Cu2SiTe3 (Imm2) (at 2 GPa) was studied in DFT (PBEsol), where its calculated band-gap energy equals 0.0 eV.
Within OFR2, ZrGeO4 (I-4m2) (remark: doubtful) is found to have a m_h* (harmonic average over directions) of 5.099 m₀.